First-principles data

compound  space group  system  method  remark  electron work function [eV]
W2IrRh  I4/mmm  (100) surface, 9.7 Å film  rMS-RPBEl  -  4.51
(001)-oriented Zr2CoGe surface  P21/m  20.6 Å thin film  SOGGA  -  2.91
(100)-oriented aluminum orthoarsenate surface  Cmmm  9.0 Å thin film  r²SCAN+rVV10  -  7.80
NbMo2Se4Te2  -  neutral Mo vacancy (next to 6 Se) in a sheet, 27-atom cell  r²SCAN+SOC  -  5.12
(001)-oriented ZrPtGe surface  Pnma  3.8 Å thin film  PBEsol  -  3.78
CoPt  -  (10-10) thin film, thickness t ≈ 9 Å  HSE03  -  5.18
(110)-oriented Y5Bi4S surface  I4/m  13.6 Å thin film  PBEsol  -  3.95
Hf2MoPtSi2  Pmn21  (100) surface, 11.1 Å film  PBEsol  -  4.12
(100)-oriented La3GaSi surface  P21/m  13.7 Å thin film  BLYP  -  3.17
(100)-oriented CoNi2Zn surface  I4/mmm  7.1 Å thin film  SOGGA  -  4.70
Nb2WS6  C2/m  atomically thin sheet, 1-layer  HSE06+D3(BJ)  -  5.66
V3S2  -  Ti_V defect (13-fold site) in a sheet, 16.7% Ti-doped  MS-PBEl  doubtful  4.10